DFT results

At the rev-vdW-DF2 level, sulfur incorporated at one Al lattice site 4.7 Å beneath the Al-terminated (001) surface of CuAl2 (θ) (S shifts off the site during geometry optimization) shows a h_S above the clean-surface top atomic plane of -5.56 Å, a deviation of the sulfur atom from the regular lattice position of 1.02 Å, a nearest-neighbor S–Al distance of 2.38 Å, a nearest-neighbor S–Cu distance of 2.56 Å, a partial charge on S from Bader analysis of -1.51 e and a maximum displacement of the host atoms of 0.22 Å.

According to rev-vdW-DF2, a single substitutional S impurity in the surface plane of Nb(110) (S shifts off the site during geometry optimization) has a h_S above the clean-surface top atomic plane of 0.54 Å, a deviation of the sulfur atom from the regular lattice position of 1.21 Å, a nearest-neighbor S–Nb distance of 2.51 Å, a partial charge on S from Bader analysis of -1.11 e and a maximum displacement of the host atoms of 0.26 Å.

According to rev-vdW-DF2, S substituting for one Nb atom at a depth of 3.3 Å in Si-terminated NbSi2(10-12) (S shifts off the site during geometry optimization) (remark: metastable, as a structure with a displaced host atom lies lower) has a h_S above the clean-surface top atomic plane of -3.19 Å, a deviation of the sulfur atom from the regular lattice position of 0.97 Å, a nearest-neighbor S–Si distance of 2.35 Å, a nearest-neighbor S–Nb distance of 2.67 Å, a partial charge on S from Bader analysis of -1.12 e and a maximum displacement of the host atoms of 0.44 Å.

At the rev-vdW-DF2 level, S-doped Rh(111) (one substitutional dopant, site 2.2 Å below the surface) shows a h_S above the clean-surface top atomic plane of -1.58 Å, a deviation of the sulfur atom from the regular lattice position of 0.70 Å, a nearest-neighbor S–Rh distance of 2.22 Å, a partial charge on S from Bader analysis of -0.15 e and a maximum displacement of the host atoms of 0.25 Å.